Computed values

formula & space group & method & spectral position of the reflectivity minimum [nm] & reflectance at the dip [%] \\
\hline
LaIrGeP & P4/nmm & r²SCAN & 410 & 39 \\